Computed values

K3IBr6 (space group P2_1/c) / r²SCAN+rVV10 / number of electrons in occupied 3p states per K atom: 6.0 / K 3p-band center vs. VBM (occupied states): -12.12 eV / number of electrons in occupied 5p states per I atom: 4.2 / number of electrons in occupied 4p states per Br atom: 5.5 / Br 4p-band center vs. VBM (occupied states): -1.36 eV
Mn3CoPt12 (space group P4/mmm) / r²SCAN / bulk elastic modulus: 232 GPa
Pb2CrO4(TeO3) (space group P2_1/c) / r²SCAN / average Bader volume of Pb: 23.4 Å^3 / average Bader volume of Cr: 7.2 Å^3 / average Bader volume of Te: 16.9 Å^3 / average Bader volume of O: 15.5 Å^3
Cu2Ge2AsP3 (space group C2) / r²SCAN / bulk elastic modulus: 88 GPa
CsRb3In2I6 (space group C2/m) / r²SCAN+rVV10 / ΔE_f: -1.28 eV/atom
Ag3BS4 (space group Pmn21) / r²SCAN / orbital-resolved DOS at E_F for Ag 4d (eV⁻¹ per Ag atom): 0.43 / orbital-resolved DOS at E_F for B 2p (eV⁻¹ per B atom): 0.034 / orbital-resolved DOS at E_F for S 3p (eV⁻¹ per S atom): 1.00
SrAgAu2Zn (space group I-4m2) / r²SCAN / ΔE_f: -0.46 eV/atom
U2Cm3O10 (space group Cm) / r²SCAN+U shifted to the HSE06 gap / calculated absorption onset energy minus bandgap: 0.24 eV / photon energy hν at the 10 per micron onset of direct absorption: 2.50 eV / direct-transition absorption coefficient α(589 nm): 0.00 per μm / ideal PCE at 0.5 μm absorber thickness (direct transitions only): 12.9 %
C12H22N6O10 (space group P-1) / r²SCAN+rVV10 / bulk elastic modulus: 14 GPa
Sc2AuGa3 (space group Pmm2) / r²SCAN / plasma energy ħω_p: 4.38 eV / rms electron group velocity at E_F: 5.09 ×10⁵ m/s / λ × ρ_0: 14.0 ×10⁻¹⁶ Ω m² / minimum plasma frequency: 3.50 eV / maximum Drude plasma frequency: 5.31 eV / resistivity–mean free path product along the best axis: 10.2 ×10⁻¹⁶ Ω m²
NbRh5Pt6 (space group Immm) / r²SCAN / Re ε_r at 633 nm wavelength: -17 / absorptive part ε_2 of the complex permittivity for 633 nm light: 33
CaRuF6 (space group C2/m) / r²SCAN+rVV10 / paramagnetic Curie temperature θ_p: -2.8 K